Simulation summary

HSEsol gives TaNbTi2C2 [No. 156] a density of states within about 0.2 eV of the Fermi level of 0.797 states/eV per atom.